formula & symmetry & case & functional & remark & DOS within ~0.4 eV of E$_{F}$ [states/eV per atom] \\
\hline
hexagonal CaPtAs & P$\bar{6}$m2 & neutral Pt antisite on the As site (site 2 of 2), 36-atom cell & HISS & doubtful & 0.329 \\
orthorhombic V$_{2}$WGe$_{6}$ & C222 & - & LDA & - & 0.472 \\
rhombohedral AuSn$_{2}$Sb & R$\bar{3}$m & neutral interstitial H atom, 28-atom cell & HISS & - & 0.343 \\
MgPt3 & Cmmm & - & r2SCAN & - & 0.631 \\
trigonal TiRhP & P31m & neutral Ti antisite on the Rh site, 27-atom cell & optB88-vdW & - & 0.689 \\
cubic VMo & Fd$\bar{3}$m & - & LDA & - & 0.866 \\
Ag5Al & P4/mmm & neutral Al-on-Ag antisite (site 3 of 3), 24-atom cell & r²SCAN+D3(BJ)-ATM & - & 0.244 \\
ZrTiTa2N4 & Pmm2 & - & HSE06 & - & 0.276 \\